DFT results

| compound | symmetry | case | functional | remark | result |
|---|---|---|---|---|---|
| gaseous RuH(O)3(SiH3O) | - | - | ωB97X-D3(BJ) | a species has a lower, rearranged form | permanent electric dipole moment (μ) 0.73 D |
| alpha-Al2O3 | R-3c | F on O's site, charge +1, C2 symmetry | r2SCAN | - | average F–Al bond length over 2 bonds to the defect F 1.936 Å; net μ_spin 0 Bohr magnetons |
| otherwise hydrogen-covered germanium (110) surface | - | reaction GeH2(g) → GeH2* (addition to dangling bonds; the Ge atom bridges the two sites) at two bonded surface atoms (bare Ge and bare Ge), 1.36 nm² surface cell | HSE06-D3(BJ)//r²SCAN+rVV10 | not checked against measurements | product energy referenced to the separated reactants -2.26 eV |
| product complex of the gas-phase ligand exchange Pt(acac)2 + AlH(CH3)2 → PtH(acac) + Al(acac)(CH3)2 | - | singlet; acac: acetylacetonate | ωB97M-V//ωB97X-D3(BJ) | not checked against measurements | ΔH(298 K) relative to separated reactants -278.2 kJ mol⁻¹ |
| F on O's site in amorphous In2O3 | - | at an O site originally bonded to In at 2.15 Å, In at 2.17 Å, In at 2.20 Å, In at 2.33 Å, Fermi level at the conduction band minimum, against ½F2 and ½O2 | DD-PBE0 | a learned potential made the glass; not checked against measurements; one site in one model | formation energy of the defect in the +1 charge state -0.87 eV |
| Ru(0001), with a full layer of H in fcc hollows | - | O atom (in HO4Ru; bonded to Ru; one of 2 alike) of reacted RuO4 (turned into HO4Ru (with H from the slab, on Ru)), coverage 0.99 per nm² | PBEsol ΔSCF on r²SCAN+rVV10 geometries | not checked against measurements; other products may be lower | O 1s binding energy plus the adsorbate-free surface's work function minus the 1s binding energy of O bonded to Ru in gaseous RuO4 -4.85 eV |
| (10-14) facet of MgCl2 | - | reaction Mg(hfac)2* → Mg vacancy + Mg(hfac)2(g) at a top Mg atom (originally bonded to 5 Cl), 1.56 nm² surface cell | r²SCAN+rVV10 | not checked against measurements | energy cost of releasing the etch product from the surface into the gas phase 2.31 eV |
| (10-14) facet of NiCl2 | - | reaction Ni(PF3)* + PF3(g) → Ni(PF3)2* at a top Ni atom (originally bonded to 5 Cl), 1.44 nm² surface cell | RPBE//r²SCAN+rVV10 | not checked against measurements; another spin state is close in energy | reaction energy ΔE for taking up the ligand 1.05 eV |
| single-layer BN stacked on polar single-layer In2Te3 with the α-In2Se3 structure | - | √3×√3 on 1×1 cells, rotated by 30°, the polar layer strained to fit, the polar layer's dipole towards BN, which lies on its fourfold side | r²SCAN+rVV10 | not checked against measurements | valence band offset (VBO) of BN measured upward from the polar layer's valence band edge -1.471 eV; top of the BN valence band referred to the vacuum level under the polar layer -7.267 eV |
| gas-phase reaction AlH2(NEtMe) → AlH + HNEtMe | - | - | transition-state theory on r²SCAN-D4//PBE0-D3(BJ) | not checked against measurements; the program warned about an electronic state | log10 of the high-pressure-limit unimolecular rate constant k∞ in s⁻¹ at 200 °C -15.6; log10 of the high-pressure-limit unimolecular rate constant k∞ in s⁻¹ at 300 °C -10.6; log10 of the high-pressure-limit unimolecular rate constant k∞ in s⁻¹ at 400 °C -7.0 |
| a-InGaZnO4 cooled at a rate of 3 × 10¹² K/s | - | In atom (bonded to 6 O at 2.12 to 2.49 Å), quenched, defect-free, sample ID 4 | LAK on r²SCAN geometries | such values missed their lab check, which had only other elements; a learned potential made the glass; the sign means little, as η is near 1 | ¹¹⁵In NQCC (C_Q) -142 MHz |
| amorphous oxide with a metal composition of In:Ga:Zn = 3:1:2 | - | Ga atom (bonded to 4 O at 1.84 to 1.88 Å), quenched, defect-free, sample ID 6 | LAK on r²SCAN geometries | such values missed their lab check; a learned potential made the glass | ⁷¹Ga quadrupolar coupling constant C_Q 20.2 MHz |
| the gas-phase reaction TiF4 + H2 → TiHF3 + HF | - | - | transition-state theory on r²SCAN-D4//PBE0-D3(BJ) | not checked against measurements; the saddle lies below the separated products | log10 of the effective first-order rate constant in s⁻¹ for 100 Pa of coreactant at 200 °C -14.4; log10 of the effective first-order rate constant in s⁻¹ for 100 Pa of coreactant at 300 °C -11.1; log10 of the effective first-order rate constant in s⁻¹ for 100 Pa of coreactant at 400 °C -8.7 |
| multilayer WSe2 (N = 4) with an AbA–CaC–AcA–CbC stacking arrangement | - | site order: bottom to top, uppercase = anion | rev-vdW-DF2 | not checked against measurements | van der Waals gap between the facing atomic planes of layers 1 and 2 from the bottom 3.185 Å; van der Waals gap between the facing atomic planes of layers 2 and 3 from the bottom 3.177 Å; van der Waals gap between the facing atomic planes of layers 3 and 4 from the bottom 3.185 Å |
| the aqueous half-reaction [VOCl2(OH)(H2O)2] + e⁻ ⇌ [VOCl2(OH)(H2O)]⁻ + H2O | - | - | ωB97M-V/SMD//B3LYP-D4 with 12 explicit outer waters | the method's mean absolute error on like measurements is 0.19 V; a species may have a lower form | standard electrode potential vs SHE 1.17 V |
| pristine tungsten (110) substrate | - | surface W atom (bonded to H and 10 W, and to C of the adsorbate; level with the adsorbate-free surface's top heavy atom) beside intact adsorbed acetylacetone (enol), surface coverage 0.88 nm⁻² | r²SCAN ΔSCF on r²SCAN+rVV10 geometries | its lab check passed, but had no case like this | W 4f7/2 XPS peak position on a Fermi-referenced binding-energy scale calibrated with one measured line 31.28 eV; W 4f7/2 binding energy shift relative to the substrate peak -0.11 eV; ΔBE_initial(W 4f7/2) vs. substrate peak 0.04 eV; W 4f7/2 final-state shift vs. the substrate line -0.15 eV |